C3Si3N8 (space group Pm) by LDA => average volume per atom 8.1 Å^3/atom
trigonal CdZnTe2 (space group P3m1) by rev-vdW-DF2 => average volume per atom 32.9 Å^3/atom